Calculated properties

Calculations on a substitutional S impurity at the N site (S_N) in trigonal CNP2V4 [P-3m1] (1 in 4) with r2SCAN yield an a-axis length of 3.087 Å, a c-axis length of 10.99 Å, an average distance from the dopant site to its 6 nearest neighbors of 2.399 Å and a ΔV_atom/V_atom of 3.413 %.